When half-Heusler VNiAs (F-43m) is calculated with DFT-PBEsol (remark: doubtful), the bulk elastic modulus is 158 GPa.
When Ag2Cu3NiSn2 (Pm, no. 6) is calculated with MACE-MPA-0 (machine-learned potential), the bulk elastic modulus is 93 GPa.
We ran DFT-PBE on ZnHg3Se4 (P-43m) and found that its bulk elastic modulus is 46 GPa.
When GeSc2Se2Te2 (P1) is calculated with PET-OMat-S (machine-learned potential), the bulk elastic modulus is 25 GPa.
We ran PET-OMat-S (machine-learned potential) on seifertite (O2Si) and found that its bulk elastic modulus is 292 GPa. Measurements on O2Si (amorphous) find a bulk modulus of 36.9 GPa.
We ran SevenNet-0 (machine-learned potential) on Na3Nb2O9Ta (Cm, no. 8) (remark: doubtful) and found that its bulk elastic modulus is 132 GPa.
When InGa2As3 (I-4m2) is calculated with PET-OMat-S (machine-learned potential), the bulk elastic modulus is 55 GPa.
When ordered Ta0.5Nb0.5C (P4/mmm, no. 123) is calculated with PET-OMAD-S (machine-learned potential), the bulk elastic modulus is 290 GPa.